| Compound | Symmetry | System | Functional | Shear modulus of elasticity [GPa] | Modulus of elasticity in tension [GPa] |
|---|---|---|---|---|---|
| orthorhombic SnNiLiO₄ | Imma | - | r2SCAN+U | 65 | 163 |
| CoP3 | Im-3 | - | r2SCAN | 131 | 307 |
| rhombohedral Rh₇La₂ | R-3m | - | r2SCAN | 56 | 151 |
| tetragonal ordered ZnTe₀.₂Se₀.₈ | I-4m2 | - | r2SCAN | 29 | 75 |
| rhombohedral ordered Sr₀.₅Ca₀.₅O | R-3m | NSP calculation | r2SCAN+rVV10 | 69.5 | 171 |
| monoclinic Ni₄Cs₇F₁₅ | P2₁/c | - | r2SCAN+U | 18 | 46 |
| δ′-Ti₂N | - | - | r2SCAN | 115 | 289 |
| YAgO2 | R-3m | - | r2SCAN | 31 | 85 |
| orthorhombic Sn₄Mg₄La₃ | Immm | NSP calculation | r2SCAN | 23.3 | 60.6 |
| triclinic LiC₅H₃O₄N₂·H₂O | P1 | - | r2SCAN | 11 | 28 |
| MnAl5 | C2/m | - | r2SCAN | 52 | 130 |
| orthorhombic MnNaO₂ | Pmmn | - | r2SCAN+U | 71 | 173 |
| Ruddlesden-Popper Mn₂Sr₃O₇ | - | - | r2SCAN | 95 | 237 |
| rhombohedral InScTe₂ | R-3m | - | r2SCAN+rVV10 | 24 | 60 |
| tetragonal GaNi₇As₂ | I4/mmm | - | PBEsol | 67 | 180 |
| rhombohedral Y₃N₂ | R-3m | - | r2SCAN | 49 | 126 |